## bare Ge(001)-2×1 surface, reaction Ge2H6(g) → Ge2H5* + H* (dissociative adsorption) at the two atoms of one dimer (bare Ge and bare Ge), 2.56 nm² cell
r2SCAN+rVV10 results
ZPE shift of the forward reaction barrier, from the adsorbed state: -0.07 eV
ΔZPE of the transition state relative to the separated reactants: -0.06 eV
change in zero-point energy on adsorption, before reaction: 0.00 eV
zero-point vibrational energy (ZPVE) correction to the reaction energy of the product relative to the separated reactants: 0.00 eV

## otherwise clean silicon(001)-2×1, strained by +3.0% in-plane, reaction H* + H* → H2(g) (recombinative desorption) at neighbouring atoms of two dimers in one row (Si-H and Si-H), 2.51 nm² cell
r2SCAN+rVV10 results
remark: a bare dimer is flat rather than buckled in some state; on this stretched face a flat dimer may be lower
ZPVE correction to the activation barrier: -0.10 eV
ZPE contribution to the reaction energy, taken to the separated products: -0.17 eV

## bare (100) facet of NiO, etch step CF4(g) → CF3 (on 1 Ni and 1 O) + F (on 1 Ni) (CF4 breaking its C-F bond), 1.38 nm² cell
r2SCAN+rVV10 results
remark: its electronic state is in doubt; no Hubbard U
difference in zero-point energy between the transition state and the adsorbed state (TS minus adsorbed): -0.10 eV
zero-point correction to the apparent activation barrier, measured from the separated reactants: -0.09 eV

## amorphous InGaZnO₄ surface with an OH density of 6.9 nm⁻², reaction O-SnMe(NMe2)2* + H2O → O-SnMe(NMe2)(OH)* + HNMe2 (co-reactant's ligand exchange; following O-H* + SnMe(NMe2)3 → O-SnMe(NMe2)2* + HNMe2; the grafted Sn is bonded to two O of the surface), 1.16 nm² cell
r2SCAN+rVV10 results
remark: one patch of a glass that a learned potential made
ZPE shift of the forward reaction barrier, from the adsorbed state: -0.08 eV
ΔZPE of the transition state relative to the separated reactants: 0.02 eV
change in zero-point energy on adsorption, before reaction: 0.10 eV
zero-point energy correction to the reaction energy from the separated reactants to the separated products: 0.08 eV

## α-cristobalite SiO2(101) with 4.9 single silanols per nm², reaction O-SiMe3* + WF6 → O-WF5* + SiMe3F (inhibitor's displacement; following O-H* + SiMe3(NMe2) → O-SiMe3* + HNMe2; the grafted Si is bonded to one O of the surface), 1.63 nm² cell
r2SCAN+rVV10 results
ZPE shift of the forward reaction barrier, from the adsorbed state: 0.03 eV
ΔZPE of the transition state relative to the separated reactants: 0.04 eV
change in zero-point energy on adsorption, before reaction: 0.01 eV
zero-point energy correction to the reaction energy from the separated reactants to the separated products: 0.02 eV

## AlN(10-10), with one NH2 on each top Al and one H on each top N, reaction N-AlMe(OiPr)* + NH3 → N-Al(NH2)(OiPr)* + CH4 (co-reactant's ligand exchange; following N-H* + AlMe2(OiPr) → N-AlMe(OiPr)* + CH4; the grafted Al is bonded to one N and one NH2 of the surface), 0.93 nm² cell
r2SCAN+rVV10 results
ZPE shift of the forward reaction barrier, from the adsorbed state: -0.15 eV
ΔZPE of the transition state relative to the separated reactants: -0.07 eV
change in zero-point energy on adsorption, before reaction: 0.08 eV
zero-point energy correction to the reaction energy from the separated reactants to the separated products: 0.00 eV

## W(110) surface, no adsorbates or surface termination groups, reaction HfCl4 → HfCl3* + Cl* (dissociative adsorption), 1.13 nm² cell
r2SCAN+rVV10 results
ZPE shift of the forward reaction barrier, from the adsorbed state: -0.01 eV
ΔZPE of the transition state relative to the separated reactants: 0.01 eV
change in zero-point energy on adsorption, before reaction: 0.02 eV
zero-point vibrational energy (ZPVE) correction to the reaction energy of the product relative to the separated reactants: 0.02 eV

## beta-Si₃N₄ (0001) surface, 6.0 NH₂/nm² + 6.0 NH/nm², reaction Ru(chd)(CO)3 → Ru(chd)(CO)2* + CO (neutral ligand's displacement; chd = 1,3-cyclohexadiene), 1.50 nm² cell
r2SCAN+rVV10 results
ZPE shift of the forward reaction barrier, from the adsorbed state: -0.04 eV
ΔZPE of the transition state relative to the separated reactants: -0.04 eV
change in zero-point energy on adsorption, before reaction: 0.00 eV
zero-point energy correction to the reaction energy from the separated reactants to the separated products: -0.04 eV

## hydroxylated rutile-SnO₂(110) carrying 4.7 terminal OH nm⁻² and 4.7 bridging OH nm⁻², reaction OH* + MeSO3H → O3SMe* + H2O (surface group's replacement), 1.29 nm² cell
r2SCAN+rVV10 results
remark: sensitive to the slab's thickness
zero-point correction to the activation barrier (from an intermediate): 0.02 eV
ΔZPE of the transition state relative to the separated reactants: 0.06 eV
change in zero-point energy on adsorption, before reaction: 0.02 eV
zero-point energy correction to the reaction energy from the separated reactants to the separated products: -0.05 eV

## hydroxylated monoclinic ZrO2(-111), with 4.5 bridging OH per nm², reaction O-H* + GaMe3 → O-GaMe2* + CH4 (first ligand exchange), 1.33 nm² cell
r2SCAN+rVV10 results
ZPE shift of the forward reaction barrier, from the adsorbed state: -0.10 eV
ΔZPE of the transition state relative to the separated reactants: -0.03 eV
change in zero-point energy on adsorption, before reaction: 0.07 eV
zero-point energy correction to the reaction energy from the separated reactants to the separated products: 0.04 eV

## otherwise H-covered Si(001)-2×1, with one As atom in the nearest like top site that isn't bonded to the site, reaction SiHCl3(g) → SiHCl2* + Cl* (dissociative adsorption) at the two atoms of one dimer (bare Si and bare Si), no H on As, 2.36 nm² cell
r2SCAN+rVV10 results
ZPE shift of the forward reaction barrier, from the adsorbed state: -0.01 eV
ΔZPE of the transition state relative to the separated reactants: 0.00 eV
change in zero-point energy on adsorption, before reaction: 0.01 eV
zero-point vibrational energy (ZPVE) correction to the reaction energy of the product relative to the separated reactants: 0.02 eV

## amorphous HfO₂ with 6.7 F/nm², etch step *HfF4 + *O + HF(g) + H2O(g) → *HfF4-F + *O-H + H2O(g) (HF splitting its H-F bond over HfF4 and O, with H2O as the proton's relay), at a site where one Hf atom starts bonded to O at 1.96, O at 2.03, O at 2.03, F at 2.16, F at 2.18, F at 2.25, F at 2.43 Å, 1.19 nm² cell
r2SCAN+rVV10 results
remark: one patch of a glass that a learned potential made; one site of one small amorphous model; the saddle covers only a later part of the step; the surface is metastable, as it has a lower form
difference in zero-point energy between the transition state and the adsorbed state (TS minus adsorbed): 0.04 eV
zero-point correction to the apparent activation barrier, measured from the separated reactants: 0.20 eV

## Ru(0001) surface, no adsorbates or surface termination groups, reaction WF6 → WF5* + F* (dissociative adsorption), 1.01 nm² cell
r2SCAN+rVV10 results
remark: the saddle covers only a later part of the step
ZPE shift of the forward reaction barrier, from the adsorbed state: -0.02 eV
ΔZPE of the transition state relative to the separated reactants: -0.02 eV

## clean GaAs(110) surface, reaction AsH3(g) → AsH2* + H* (dissociative adsorption; AsH2 goes to the Ga atom and H to the As atom) at two top atoms that surface each other across a trough (bare Ga and bare As), 1.35 nm² cell
r2SCAN+rVV10 results
ZPE shift of the forward reaction barrier, from the adsorbed state: -0.10 eV
ΔZPE of the transition state relative to the separated reactants: -0.04 eV
change in zero-point energy on adsorption, before reaction: 0.06 eV
zero-point vibrational energy (ZPVE) correction to the reaction energy of the product relative to the separated reactants: 0.04 eV

## OH/4H-SiC(0001) (1 OH per surface Si site), etch step (*C)3Si(OH) + HCl(g) → (*C)3SiCl + H2O(g) (HCl replacing OH), 0.98 nm² cell
r2SCAN+rVV10 results
remark: on the hexagonally stacked one of this polytype's two terraces; the saddle may be that of another motion
zero-point energy term ΔZPE in the reaction barrier from the adsorbed state: 0.04 eV
ZPE(TS) − ZPE(separated reactants): 0.10 eV

## Mo(110) with a terrace I density of 0.9 per nm², etch step *Mo + *I → MoI(g) (the Mo is an adatom, and takes I from the terrace), 1.12 nm² cell
r2SCAN+rVV10 results
zero-point vibrational energy correction to the activation barrier: -0.01 eV

## clean Ge(001)-(2×1) surface with Si as the topmost atomic layer, reaction BH3(g) → BH2* + H* (dissociative adsorption) at the two atoms of one dimer (bare Si and bare Si), 2.56 nm² cell
r2SCAN+rVV10 results
remark: the saddle covers only a later part of the step
zero point energy correction to the activation barrier from the path's start: -0.04 eV
ΔZPE of the transition state relative to the separated reactants: 0.05 eV

## H-precovered Si(001)-(2×1), reaction site excepted, with one Sb atom as the nearest non-bonded top-layer neighbour of like type, reaction SiHCl3(g) → SiHCl2* + Cl* (dissociative adsorption) at the two atoms of one dimer (bare Si and bare Si), no H on Sb, 2.36 nm² cell
r2SCAN+rVV10 results
ZPE shift of the forward reaction barrier, from the adsorbed state: -0.01 eV
ΔZPE of the transition state relative to the separated reactants: 0.00 eV
change in zero-point energy on adsorption, before reaction: 0.01 eV
zero-point vibrational energy (ZPVE) correction to the reaction energy of the product relative to the separated reactants: 0.03 eV

## Si₀.₇₅Ge₀.₂₅(001)-(2×1) at the Si in-plane lattice parameter (ε = −1.0%), otherwise clean, reaction Cl* + H* → HCl(g) (recombinative desorption) at neighbouring atoms of two dimers in one row (Si-Cl and Si-H), 2.36 nm² cell
r2SCAN+rVV10 results
remark: one random arrangement of the alloy; the saddle may be that of another motion
ZPVE correction to the activation barrier: -0.05 eV

## clean GaN(0001) with N adatoms, reaction 2 N (adatoms) → N2(g) (desorption of a group V dimer) at two adatoms in neighbouring hollows (bare N and bare N), not counting the cost of moving one adatom there from the 2×2 pattern, 1.05 nm² cell
r2SCAN+rVV10 results
remark: its electronic state is in doubt
ZPVE correction to the activation barrier: -0.07 eV

## Pt(111) with 0.9 Br per nm² on its terrace, etch step *Pt + *Br → PtBr(g) (the Pt is an adatom, and takes Br from the terrace), 1.07 nm² cell
r2SCAN+rVV10 results
remark: another form of the site takes a further ligand with no barrier; its electronic state is in doubt; the saddle may be that of another motion
zero-point vibrational energy correction to the activation barrier: -0.01 eV